According to DFT-PBEsol, Hf2Te2H3F in Fmmm (remark: doubtful) has an average bond length from F to its 2 closest atoms of 2.042 angstrom.